Computed values

HSE run on monoclinic ZrO2 in P21/c, F on O's site next to Y on Zr's site, charge +1, spin 1/2, on the O site with 3 Zr at a mean 2.09 Å, about C1 symmetry, nucleus: Y with 6 O at 2.17 to 2.40 Å and 1 F at 2.23 Å, part of the defect, 2.4 Å from the atom with the most spin (remark: the isotropic part lacks core polarization) finished: ⁸⁹Y hyperfine A-tensor eigenvalue of smallest magnitude = 0.37 MHz, intermediate-magnitude principal component of A(⁸⁹Y) = 2.53 MHz, largest-magnitude principal component of A(⁸⁹Y) = 2.64 MHz
rev-vdW-DF2 run on Ru(EtCp)2 adsorbed on Al-terminated RuAl(100) precovered with 13.6 H per nm², surface cell area 1.61 nm² (remark: this method missed its lab check on clean surfaces; it binds differently on the clean surface) finished: adsorption energy relative to that on the clean surface (positive = destabilized) = -0.87 eV
r2SCAN with semicore states run on amorphous In-Zn oxide (In:Zn = 5:1), In atom (bonded to 5 O at 2.04 to 2.29 Å), defect-free, quenched sample 4 (remark: such values missed their lab check, which had only other elements; a learned potential made the glass) finished: C_Q(¹¹⁵In) = -208 MHz
r²SCAN run on a-InZnO (In:Zn = 1:5), O atom (neighbours Zn at 1.89 Å (which has 3 O), Zn at 1.94 Å (4 O), Zn at 1.98 Å (4 O), Zn at 2.00 Å (4 O); 3.04 Å from the defect) at an O vacancy (charge +2; the missing O was bonded to 1 In and 3 Zn; nearest metals Zn at 2.4 Å, Zn at 2.5 Å, Zn at 2.7 Å, Zn at 3.1 Å and In at 3.1 Å) (remark: not checked against measurements; a learned potential made the glass; includes a lasting rearrangement of the glass; without the cell's charged background, about 0.2 eV higher per unit of positive charge; with the core hole its sign may differ) finished: O 1s binding energy shift in the initial-state approximation, relative to the O mean in the pristine film = 0.34 eV, initial-state O 1s core-level binding energy shift relative to the same atom in the defect-free structure = 0.54 eV
transition-state theory on RPBE with r2SCAN+rVV10's prefactor run on isolated W adatom at the A-type step (square microfacet) of Mg(0001) (remark: the same calculation in r2SCAN+rVV10 missed its lab check on barriers; the adatom is metastable, as it's lower once it enters or rearranges the surface) finished: k_edge per path for hopping along the step foot (T = 25 °C) = 63000 s⁻¹, k_edge per path for hopping along the step foot (T = 100 °C) = 2e+06 s⁻¹, k_edge per path for hopping along the step foot (T = 250 °C) = 1.1e+08 s⁻¹, k_edge per path for hopping along the step foot (T = 400 °C) = 9.6e+08 s⁻¹
r²SCAN run on silver interfacial diffusion at the coincidence-lattice interface of Cu(111) against Ti(0001), 4:3 coincidence cell, rotation angle 30°, Ti strained by -0.6% and -0.6% (remark: this method missed its lab check; an idealized interface) finished: substitutional silver energy relative to the most stable silver state there = 0.00 eV, relative energy of the substitutional Ag–vacancy pair on Cu sites, referenced to the most stable Ag state there = 0.56 eV
r2SCAN+rVV10 run on Si(100)-(2×1):F with one F on each dimer atom, etch step (*Si)SnF3 + F(g) → *Si• + SnF4(g) (F• breaking the last Sn-Si back bond, from the Sn side; once the site has reacted with 2 F2; Sn in place of the reacting Si atom), 1.18 nm² surface cell finished: zero-point energy correction to the reaction energy, from separated reactants to separated products = 0.03 eV
r²SCAN run on W-doped InGaZnO4 (R3m, 4% of Zn sites, 4.9×10²⁰ cm⁻³), separate Ga and Zn layers, neutral dopants (periodic supercell), pristine r2SCAN lattice, site symmetry 3m, spin-orbit coupling excluded (remark: not checked against measurements) finished: mean energy of the second-lowest minority-spin W d level in the conduction band above the valence band edge = 4.88 eV, E_bottom of the second-lowest minority-spin W d level in the CB measured from the VBM = 4.82 eV, upper limit of the second-lowest minority-spin tungsten d level inside the conduction band, above the VBM = 4.98 eV, occupation of the second-lowest resonant W d level in the conduction band, spin-minority channel = 0.0 %, W share of the second-lowest minority-spin W d level in the conduction band = 47 %
optB88-vdW on rev-vdW-DF2 geometries run on clean rutile TiO2(110) slab, ordered monolayer of the amine C6H7N (R-NH2 → RNH2*, R = phenyl) (remark: this kind of calculation missed its lab check; sensitive to the slab's thickness; at one density or more, not every molecule is bonded to the surface) finished: grafting density σ with minimum energy per molecule (σ = 2.61, 3.49 or 5.23) = 2.61 molecules/nm²
harmonic transition-state theory on rev-vdW-DF2 run on reaction CH3C(C)C(C)CH3* → 2 CH3CC* on Ru/Si-terminated CsCl-type RuSi(110) precovered with 14.4 Si per nm², surface cell area 0.97 nm² (remark: this method missed its lab check on clean surfaces' barriers; the surface itself rearranges; the barrier may be too low, as DFT didn't follow the whole path) finished: log10 of the reverse rate constant in s⁻¹ at 300 °C, per site at unit coverages = -1.5
harmonic transition-state theory on RPBE//rev-vdW-DF2 run on reaction Co(iPr-amd)2* → Co(iPr-amd)* + iPr-amd* on Co/Si-terminated CoSi(100) precovered with 1.9 N(CH3)2 per nm², 1.56 nm² cell, iPr-amd: N,N'-diisopropylacetamidinate (remark: close to its periodic image, so may depend on the cell's size; the barrier may be far too high, as the path may not begin at the reactant's lowest pose; the surface itself rearranges; the layer rearranges into a higher form than its reference, and a lower one may exist; only an estimate, as no saddle converged; may be too fast, as any rise to the separated fragments isn't counted; may be bound too weakly, as this method favours another spin; the reactant is unbound in this method, so this means little) finished: log10(k_1/s⁻¹), forward step, T = 200 °C = -13.1, log10(k_1/s⁻¹), forward step, T = 300 °C = -8.5, log10(k_1/s⁻¹), forward step, T = 400 °C = -5.3
r²SCAN run on zinc blende Si0.5Ge0.5 in F-43m, #216, nearest-neighbor B_Ge–P_Ge pair, an ordered alloy, charge 0, Cs symmetry, local vibrational mode: the 8th highest of 10, in a phonon gap finished: fraction of the mode's kinetic energy on a Si atom 2.10 Å from the defect's B atom (largest fraction among 3 such atoms) = 0.28, mode KE fraction on one Si at 2.10 Å from defect B (2nd highest of 3 values) = 0.16, fraction of the mode's kinetic energy localized on the defect's B atom = 0.13, squared amplitude of the normalized mass-weighted eigenvector on a Ge atom close to the defect = 0.06, fraction of the mode's kinetic energy on a Si atom 2.10 Å from the defect's B atom (3rd largest fraction among 3 such atoms) = 0.04, fractional contribution to the mode kinetic energy from a Si neighbour 2.12 Å away from the B of the defect = 0.03
HSE run on zircon-type ZrSiO4, nearest-neighbor Va_O–Va_O pair, charge +1, spin 1/2, about C2v symmetry, nucleus: Si with 2 O at 1.65 Å, with the most spin (remark: the isotropic part lacks core polarization) finished: ²⁹Si principal hyperfine coupling constant (smallest in magnitude) = -0.33 MHz, intermediate-magnitude principal value of the ²⁹Si hyperfine tensor = 95.2 MHz, ²⁹Si principal hyperfine coupling constant of largest magnitude = 104 MHz
r2SCAN+rVV10 run on As2Se3 (amorphous), one Ar atom, at rest in the deepest energy well of a single cell, centered 2.79 Å from the closest atom of the undisturbed matrix, with a closest contact of 3.57 Å between Ar and Se (remark: a learned potential made the glass) finished: highest harmonic normal-mode frequency of the gas species with the glass network fixed = 70 1/cm, harmonic wavenumber ν̃ of the 2nd highest guest mode in a rigid glass matrix = 60 1/cm, 3rd highest harmonic vibrational wavenumber of the guest in the rigid glass = 30 1/cm
r²SCAN run on non-crystalline InGaZnO4 formed by cooling at 3 kelvin per picosecond, O atom (bonded to 1 In, 2 Ga and 1 Zn; 3.07 Å from the defect) at interstitial H (charge +1; as a hydroxyl; nearest metals Ga at 2.5 Å, In at 2.7 Å, Ga at 2.9 Å, In at 3.1 Å and Zn at 3.1 Å) (remark: not checked against measurements; a learned potential made the glass; without the cell's charged background, about 0.2 eV higher per unit of positive charge; with the core hole its sign may differ) finished: O 1s binding energy shift in the initial-state approximation, relative to the O mean in the pristine film = 0.44 eV, initial-state O 1s core-level binding energy shift relative to the same atom in the defect-free structure = 0.05 eV
r2SCAN molecular dynamics run on rearranged form of bare monoclinic HfO2(001), then modified (O replaced by 2 F: 8.5 per nm²), recoil ejection of HfF from the surface, kick along the outward normal to the group HfF as a whole, which has 1 Hf-O and 5 Hf-F bonds to the surface and whose Hf lies 1.57 Å below the highest atom, 1.06 nm² cell at 0 K, one trajectory after a recoil of 6.349 eV, the departing fragment being the kicked atoms with any ligands that hung on them, less any that have broken away (remark: may be off, as the trajectory didn't conserve energy well) finished: μ of the departing fragment within its integration spheres at 23.04 fs = 0.00 μ_B, μ of the departing fragment within its integration spheres at 47.04 fs = 0.00 μ_B, μ of the departing fragment within its integration spheres at 77.04 fs = 0.00 μ_B, μ of the departing fragment within its integration spheres at 116.04 fs = 0.00 μ_B, μ of the departing fragment within its integration spheres at 167.04 fs = 0.00 μ_B, μ of the departing fragment within its integration spheres at 229.57 fs = 0.00 μ_B
PBEsol on HSE06 geometries run on cubic yttrium oxide, nearest-neighbor Ge_Y–Zr_Y pair, charge +1, spin 1/2, on the Y site with 6 O at a mean 2.28 Å and the Y site with 6 O at a mean 2.28 Å, about C1 symmetry, nucleus: Ge with 3 O at 1.84 to 1.90 Å, part of the defect and with the most spin (remark: this charge is never the stable one) finished: ⁷³Ge quadrupolar coupling constant = -15.1 MHz, integrated spin magnetization in the atom's Voronoi volume = 0.427 electrons
RPBE on r2SCAN geometries run on Ru2Al3 in I4/mmm, #139, lanthanum diffusion by exchange with a vacancy, substituting for Al, as a complex with a vacant Al site (remark: the same calculation in r2SCAN missed its lab check) finished: activation energy for diffusion with a frozen-in vacancy concentration = 0.93 eV
r2SCAN on HSE06 geometries run on HfZrO4 in Pc, Si on Hf's site next to W on Hf's site, polar orthorhombic phase, Hf and Zr in alternate (001) planes, charge -1, spin 3/2, about C1 symmetry, nucleus: Zr with 7 O at 2.05 to 2.28 Å, 3.42 Å from the atom with the most spin (remark: not checked against measurements) finished: ⁹¹Zr quadrupole coupling constant C_Q = 14.2 MHz
HSE run on hafnon (hafnium silicate), Fe_Hf, lowest formation energy configuration for each q (remark: the supercell may bias an open shell's anisotropy; not checked against measurements) finished: change in charged-state formation energy at E_F = VBM, q = -1, hydrostatic ΔV/V = -1.5% = -64 meV, change in charged-state formation energy at E_F = VBM, q = -1, hydrostatic ΔV/V = +1.5% = 50 meV, strain-induced shift in formation energy under -2% in-plane biaxial strain on (001), q = -1, E_F = E_VBM = -245 meV, strain-induced shift in formation energy under +2% in-plane biaxial strain on (001), q = -1, E_F = E_VBM = 111 meV, change in defect formation energy at -1% strain under uniaxial stress along [100] for charge state -1, most favorable orientation, Fermi level at the VBM = -52 meV, change in defect formation energy at +1% strain under uniaxial stress along [100] for charge state -1, most favorable orientation, Fermi level at the VBM = 35 meV
DLPNO-CCSD(T)/CBS//B3LYP-D4 plus ωB97M-V/SMD solvation run on aqueous cleavage of the Si-C bond of SiF3-CH2F (a cluster model of a low-k film, as made or after a plasma) by water, microsolvated by 3 additional waters, in pure water, associative channel (remark: this method missed its lab check) finished: Gibbs free energy of the reactant complex relative to the separated reactants at 25 °C = 28.2 kJ/mol, activation free energy ΔG‡ from the isolated reactants to TS1 at 25 °C (H transfer with formation of the Si-O bond) = 40.0 kJ/mol, relative Gibbs energy of the intermediate adduct (25 °C, separated reactants taken as zero) = 14.1 kJ/mol, ΔG(isolated reactants → transition state 2) for Si–C cleavage accompanied by H transfer at 25 °C = 145.4 kJ/mol, relative free energy of the product complex (PC) at 25 °C, with the sum of the isolated reactants set to zero = -96.5 kJ/mol
PBEsol (partly with r2SCAN force constants) + T-matrix and Boltzmann transport run on wurtzite zinc oxide in P6_3mc, #186, Pt_Zn, neutral charge state, 2 unpaired e⁻, Pt relaxed off the lattice site, directional average (remark: the same calculation in r2SCAN missed its lab check; leaves out scattering by the defect's spin or reorientation; sensitive to a small gap between the defect's levels) finished: 300 K lattice thermal conductivity at a defect density of 1E17 cm-3 = 46.3 W/m·K, lattice thermal conductivity at 300 K for a defect concentration of 1 × 10¹⁸ cm⁻³ = 45.4 W/m·K, 300 K lattice thermal conductivity at a defect density of 1E19 cm-3 = 39.2 W/m·K, phononic thermal conductivity at 300 K with 1 × 10²⁰ defects per cubic centimeter = 21.4 W/m·K, k_L (300 K, defect conc. 1e21 cm⁻³) = 6.50 W/m·K
optB88-vdW//rev-vdW-DF2 run on H2* → 2 H* on Cp-precovered Rh(211) (2.2 Cp/nm²), surface cell area 1.78 nm² (remark: the same calculation in rev-vdW-DF2 missed its lab check on clean surfaces' barriers; the layer rearranges into a higher form than its reference, and a lower one may exist) finished: reverse reaction barrier with respect to separately adsorbed products = 1.08 eV, E_TS relative to the gas-phase reactant = 0.20 eV
r2SCAN+rVV10 run on Y/P co-substituted Pca2₁ HfO2 (Y on 3.12% of cation sites, P on 3.12% of cation sites), zero stress, single Hf30YPO64 SQS, homogeneous polarization switching via the tetragonal phase (remark: this method missed its lab check; probably an upper bound; real films switch at far lower fields) finished: forward intrinsic coercive field (maximum-slope estimate from the switching path) = 27.8 MV/cm, intrinsic coercive field from the maximum slope of the switching path, backward = 10.2 MV/cm